- DB_Si (Ge2O back-bond configuration) near the Si0.75Ge0.25(001)/SiO2/HfO2 interface (Si0.75Ge0.25 at the in-plane lattice constant of Si), depth 0.4 Å in Si0.75Ge0.25, interface 4 = lower (001) Si0.75Ge0.25 face meeting SiO2: TASK (remark: one site in one model; the same calculation in HSE06 failed its lab check on Si and SiC) effective correlation energy U (charge 0) 0.90 eV
- CHOH/NiSi2(111) (Si-terminated): rev-vdW-DF2 net Bader charge on the adsorbate -0.65 e, work function change on adsorption (one adsorbate per 1.15 nm²) 0.02 eV, highest harmonic wavenumber of the adsorbate 3377 cm-1
- dissociation of aqueous [InF(H2O)5]²⁺ into [InF(OH)(H2O)4]⁺ and H⁺: LC-ωPBE-D3(BJ)/SMD//B3LYP-D4 with no outer waters and a literature proton hydration energy (remark: the same calculation in ωB97M-V/SMD missed its lab check; the method's mean absolute error on like measurements is 4.1 log units) pKa at 25 °C 3.4
- hexagonal La2O3, point defect Al_{La}, charge -1, spin 1/2, about Cs symmetry, nucleus: La with 7 O at 2.34 to 2.77 Å, 4.09 Å from the atom with the most spin, mean of 2 alike: DD-PBE0 on HSE06 geometries (remark: the cell is far too small for this state) net spin on the atom (in its Voronoi cell) 0.004 electrons
- the gas-phase dissociative electron attachment e⁻ + SiMe3(SMe) → SiMe2(SMe) + CH3⁻: r2SCAN-D4//ωB97X-D3(BJ) (remark: not checked against measurements) thermochemical threshold energy at 0 K 3.65 eV
- Cd1 La4 Ru1 (F-43m, No. 216), geometry optimized at the r²SCAN level: r2SCAN + Boltzmann transport with a constant mean free path (remark: this method missed its lab check; the bands' parts of the mean Hall coefficient nearly cancel, so unequal scattering could change even its sign) apparent carrier density from the size of the mean Hall coefficient at 295 K 20.9 ×10²² cm⁻³, Hall mobility at 295 K per nm of mean free path 0.0785 cm²/(V s)
- (0001) face of beta-Si3N4 carrying 6.0 silicon-hydrogen bonds and 6.0 NH groups per square nanometre, reaction Si-H* + SiMe3(NMe2) → Si-SiMe3* + HNMe2 (SiMe3(NMe2) = (dimethylamino)trimethylsilane), 1.50 nm² periodic slab model: HSE06-D3(BJ)//r2SCAN+rVV10 (remark: r2SCAN+rVV10 missed its lab check on barriers) activation barrier (from the adsorbed state) 2.30 eV, transition-state energy (relative to the separated reactants) 1.61 eV
- otherwise hydrogen-covered silicon (110) surface, reaction PH3(g) → PH2* + H* (dissociative adsorption) at two bonded surface atoms (bare Si and bare Si), 1.25 nm² simulation cell: transition-state theory on r2SCAN+rVV10 (remark: this method missed its lab check on barriers) log10 of the rate of crossing the barrier in s⁻¹ (from the gas at 1 Torr, per free site, 800 °C) 4.5, log10 of the rate of crossing the barrier in s⁻¹ (from the gas at 1 Torr, per free site, 1000 °C) 4.2, log10 of the rate constant of crossing the barrier in s⁻¹ (from the adsorbed state, 400 °C) 9.0, log10 of the rate constant of crossing the barrier in s⁻¹ (from the adsorbed state, 600 °C) 9.9, log10 of the rate constant of crossing the barrier in s⁻¹ (from the adsorbed state, 800 °C) 10.4, log10 of the rate constant of crossing the barrier in s⁻¹ (from the adsorbed state, 1000 °C) 10.8
- C1 Si1 (F-43m, No. 216), lattice C atom given an initial recoil energy, single 39.1 eV recoil along [0.32 -0.48 1] in a 184-atom cell at 0 K, 4-fold Si coordination, launched 26° from the vector to a bonded neighbour, initial line of flight passing 0.8 Å from the Si atom 1.7 Å ahead: r2SCAN molecular dynamics time of the highest potential energy 53.6 fs, distance of the struck atom from its site (at the highest potential energy) 4.57 Å, closest C-C approach in the cell 1.19 Å, closest C-Si approach in the cell 1.18 Å, closest Si-Si approach in the cell 1.96 Å
- CO adsorbate layer on the Si termination of HfSi(210) (axis convention b < c < a), periodic surface cell of 1.07 square nanometres: optB88-vdW//rev-vdW-DF2 (remark: not checked against measurements; a forced packing, past saturation) mean adsorption energy per adsorbate (negative if bound) (15.0 per nm²) -0.64 eV
- cleavage of the Si–O bond in SiF3-OSi(CH3)3 (a model cluster for a silylated oxide or low-k dielectric) by aqueous OH⁻, 3 additional explicit H₂O, etchant at 1 mol L⁻¹, associative reaction path: r2SCAN-D4/SMD//B3LYP-D4 (remark: this method missed its lab check) Gibbs energy barrier at 25 °C (largest rise from the reactants or any minimum reached first) 61.7 kJ/mol, log10 of the Eyring rate per bond in s⁻¹ (25 °C, 1 mol/L of etchant) 2.0
- solid ruthenium formation via RuCl4(g) + 2/3 Al(CH3)3(g) → Ru(s) + 2/3 AlCl3(g) + 2 CH3Cl(g): ωB97M-V with measured sublimation enthalpies (remark: this method missed its lab check) reaction enthalpy at 298 K -4.44 eV
- gaseous SnMe2Br2, name: dibromodimethyltin: binary-encounter-Bethe (BEB) theory on Hartree-Fock orbitals with an ωB97M-V threshold (remark: not checked against measurements) total electron-impact ionization cross section at 12 eV 0.660 Å², total electron-impact ionization cross section at 15 eV 3.08 Å², total electron-impact ionization cross section at 20 eV 7.36 Å², total electron-impact ionization cross section at 30 eV 12.8 Å², total electron-impact ionization cross section at 50 eV 16.8 Å², total electron-impact ionization cross section at 70 eV 17.1 Å²
- C2H5 adsorbed on the Hf/N termination of HfN(100): rev-vdW-DF2 (remark: this method missed its lab check; the program warned about an electronic state) formation energy (against CH4(g) and H2(g)) 0.64 eV
- amorphous In-Zn oxide (In:Zn = 2:1), In atom (with a share of the trapped electrons; neighbours O at 2.12, 2.24, 2.31 and 2.32 Å; nearest metal In at 3.04 Å; 1.41 Å from the defect) at an O vacancy (charge 0; the missing O was bonded to 3 In; nearest metals In at 1.4 Å, In at 2.1 Å, In at 2.4 Å, In at 3.3 Å and In at 3.3 Å): LAK ΔSCF on r2SCAN geometries (remark: not checked against measurements; a learned potential made the glass) core-level In 3d binding-energy shift (relative to its element's mean in the defect-free film) -0.02 eV
- amorphous InGaZnO4, H atom (neighbours Zn at 1.71 Å (which has 3 O), Zn at 2.00 Å (5 O); nearest O at 2.22 and 2.42 Å) with the most spin in its sphere at interstitial H (charge 0; as H on metal; nearest metals Zn at 1.7 Å, Zn at 2.0 Å, Ga at 2.7 Å, Zn at 2.9 Å and In at 3.2 Å): LAK on r2SCAN geometries (remark: a learned potential made the glass; this form is never the stable one in HSE06) isotropic ¹H hyperfine coupling 881 MHz, principal ¹H hyperfine value (smallest in size) 877 MHz, principal ¹H hyperfine value (middle in size) 880 MHz, principal ¹H hyperfine value (largest in size) 885 MHz
- Ti (P6_3/mmc, No. 194), point defect Cu_{i}: optB86b-vdW on r2SCAN geometries (remark: not checked against measurements; it pushes an atom of Ti off its site) solution energy (against bulk Cu) 1.90 eV
- adsorbate-free m-HfO2(-111), reaction Hf(OiPr)* + iPrOH(g) → Hf(OiPr)2* + H* (on O) at a top Hf atom (originally bonded to 6 O), in-plane supercell area: 1.31 nm2: rev-vdW-DF2//r2SCAN+rVV10 (remark: not checked against measurements) reaction energy of the ligand's uptake -1.48 eV
- amorphous indium-zinc oxide (1:3 In:Zn), O atom (bonded to 1 In and 3 Zn; 3.40 Å from the defect) at an O vacancy holding one H (charge -1; as H on metal; the missing O was bonded to 1 In and 3 Zn; nearest metals Zn at 1.5 Å, Zn at 1.7 Å, Zn at 1.8 Å, Zn at 2.6 Å and Zn at 2.9 Å): r2SCAN meta-GGA (remark: such values missed their lab check; a learned potential made the glass; metals trap two of the electrons, and in HSE06 such forms are almost never as stable as charge +1) quadrupole coupling C_Q of ¹⁷O -2.48 MHz, field-gradient asymmetry η 0.55
- Si1 Ti1 (2 1 0) (Pnma, No. 62), outer planes as cut: Si2/Ti2/Ti2/Si2 at depths of 0.0/0.1/0.6/0.8 Å, axes: 6.5 × 3.6 × 5.0 Å: RPBE//rev-vdW-DF2 (remark: not checked against measurements) surface energy 1.35 J/m2
- reaction SiBr* → Br* + Si* on Mo/Si-terminated tetragonal MoSi2(110): rev-vdW-DF2 Si-Br distance in the transition state (breaking bond) 3.31 Å, magnitude of the transition state's imaginary frequency (rigid slab) 7 cm-1, net Bader charge on the adsorbate in the transition state -0.37 e, zero-point correction to the forward barrier -0.01 eV
- amorphous indium-gallium oxide (3:1 In:Ga), In atom (bonded to 7 O at 2.13 to 2.62 Å), undefected host, quenched structure no. 3: HSE06 on r2SCAN geometries (remark: such values missed their lab check, which had only other elements; a learned potential made the glass) quadrupole coupling C_Q of ¹¹⁵In -137 MHz
- Ga3 Pt5 (Cmmm, No. 65), after r2SCAN structural relaxation, unit cell with c < a < b: r2SCAN meta-GGA (remark: the lattice has imaginary phonons at 295 K in one or more functionals) product ρλ of resistivity and mean free path (constant mean free path, along a) 10.1 ×10⁻¹⁶ Ω m², product ρλ of resistivity and mean free path (constant mean free path, along b) 30.8 ×10⁻¹⁶ Ω m², product ρλ of resistivity and mean free path (constant mean free path, along c) 13.4 ×10⁻¹⁶ Ω m², product ρλ of resistivity and mean free path (constant mean free path, from the conductivity's mean over directions) 14.6 ×10⁻¹⁶ Ω m²
- H3O⁺-mediated Ga–As bond hydrolysis in Ga(OH)2(H2O)–AsH2 (GaAs cluster model) in aqueous solution, extra explicit H2O: 4, etchant: 1 mol/L, reaction type: hydrolysis: PBE0-D3(BJ)/SMD//B3LYP-D4 (remark: this method missed its lab check; the change with temperature is unreliable; the metal has fewer neighbors than in many solids, so may react far more easily than its film; the metal may hold too few waters; ωB97M-V's barriers on metals are below measured ones) log10 of the Eyring rate per bond in s⁻¹ (80 °C, 1 mol/L of etchant) 3.0, log10 of the Eyring rate per bond in s⁻¹ (160 °C, 1 mol/L of etchant) 4.7
- Be_Sn defect in a free-standing 1T-SnS2 monolayer: rev-vdW-DF2 (remark: not checked against measurements) formation energy when neutral (from hcp Be and α-Sn) 0.71 eV
- GaMe adsorbed on α-cristobalite SiO2(101) with 4.9 single silanols per nm², coverage 0.61 per nm², reacted: split into GaOH (with OH from the surface, unbound) and CH3 (on Si), 1 Ga-C bond opened: RPBE-D3//r2SCAN+rVV10 (remark: the same calculation in r2SCAN+rVV10 missed its lab check; other products may be lower) reactive adsorption energy from the gas (negative if exothermic) -1.10 eV
- the aqueous equilibrium [Ga(H2O)6]³⁺ + C10H12N2O8⁴⁻ ⇌ [Ga(C10H12N2O8)]⁻ + 6 H2O, ligand, in any protonation state: ethylenediaminetetraacetate: r2SCAN-D4/SMD//B3LYP-D4 with 12 explicit outer waters (remark: the same calculation in ωB97M-V/SMD missed its lab check; the method's mean absolute error on like measurements is 1.9 log units; a structure keeps a stray imaginary mode) log10 of the binding constant at 25 °C 38.0
- S on W's site in free-standing monolayer WSSe (Janus 2H): r2SCAN+rVV10+SOC (remark: such values missed their lab check) transition level above valence band (+1/0) -0.15 eV, transition level below conduction band (+1/0) 1.73 eV, transition level relative to the vacuum level (+1/0) -5.58 eV, transition level above valence band (0/-1) 1.11 eV, transition level below conduction band (0/-1) 0.47 eV, transition level relative to the vacuum level (0/-1) -4.31 eV
- gas-phase dissociative ionization e⁻ + GeEt2Cl2 → GeEtCl2⁺ + C2H5 + 2 e⁻: r2SCAN-D4//ωB97X-D3(BJ) (remark: not checked against measurements) thermochemical threshold energy at 0 K 10.49 eV
- gaseous Ta4F20 in the saturated vapor over solid Ta4F20, crystal of discrete molecules packed in C2/m, 1 f.u. in the primitive cell: rev-vdW-DF2 (remark: this method missed its lab check on differences between like compounds; melting and decomposition are ignored; a very soft mode may overstate the entropy and pressure; this functional's sublimation energies depend on the pseudopotentials) mole fraction (at the temperature where the vapor pressure is 1 Torr) 0.99
- Ge(100)-(2×1) with one OH and one H on each dimer (OH all on the same side of the row) and adsorbed H2S, adsorbed without dissociation, 0.78/nm²: RPA+rSE@PBEsol//r2SCAN+rVV10 (remark: not checked against measurements) adsorption energy (negative if bound) -0.46 eV
- regular Ga-O bonding site near the all-amorphous interface of HfO2 on InGa3Zn2O8, 1.6 Å into the amorphous InGa3Zn2O8 from interface 2, total charge 0, reaction: among the atoms of Ga-O + H2, a step that breaks Ga-O, In-O, In-O, Hf-O, Hf-H and H-H and forms In-H, O-Hf and O-H: HISS + transition-state theory with a kT/h prefactor (remark: one path at one site in one model; a more direct path may be much lower; the reactants have a lower arrangement; not checked against measurements) log10 of the zero-point-corrected forward rate per second (at 125 °C) 0.1, log10 of the zero-point-corrected forward rate per second (at 400 °C) 5.6